First-principles data

Formula	Symmetry	Theory	Remark	Energy of mixing from NbPdGa and ZrPdGa in the I4mm structure [meV/atom]
Ga$_4$NbPd$_4$Zr$_3$	Cm	SG4	doubtful: it includes the strain energy of another functional's geometry	10.93